Crystal  Symmetry  Case  Functional  Remark  Result
amorphous SiO<sub>2</sub> after drying, with 1.4 free OH/nm² and exposed, strained Si centers  -  N atom (bonded to 2 C and Si, and to Si of the surface) of intact adsorbed SiMe2(NMe2)2, coverage 0.69 per nm²  HSE06 ΔSCF on r2SCAN+rVV10 geometries  not checked against measurements; one small patch, and a learned potential made the glass; the surface is metastable, as it has a lower form  N 1s core-level shift with respect to N bound to 2 C and Si in gaseous bis(dimethylamino)dimethylsilane 2.47 eV
beta-Si3N4  P63/m  Ti on Si's site next to a vacancy of N, charge -1, on the N site with 3 Si at 1.73 Å, atom: N with 2 Si at 1.69 to 1.70 Å and 1 Ti at 1.96 Å, 2.0 Å from the defect  r2SCAN ΔSCF  such values missed their lab check  nitrogen 1s core-electron binding energy minus its value at the same site in the defect-free lattice -1.50 eV; N 1s core-level binding energy shift relative to the average over N sites in the perfect crystal -1.40 eV; initial-state N 1s binding-energy shift with respect to the corresponding site in the pristine crystal -1.13 eV; final-state contribution to the N 1s core-level shift relative to the same site in the perfect crystal -0.37 eV